Computed values

r2SCAN meta-GGA gives magnesium-doped wurtzite ZnO, 25% of cation sites, column-ordered along the c direction (zero stress, Zn36Mg12O48 supercell, lowest-energy unconstrained polarization switching path found for 48 formula units) (remark: not checked against measurements) a switching barrier of 57.2 meV per formula unit. r2SCAN meta-GGA predicts that yttrium-doped wurtzite Al0.75Sc0.25N (8.33% of cation sites) (zero external stress, single Al32Sc12Y4N48 SQS cell, concerted ferroelectric switching via layered hexagonal geometry) (remark: not checked against measurements) has a switching barrier of 133.8 meV per formula unit and an energy of the reversed state relative to the start, with the dopants left in place of 14.1 meV per formula unit.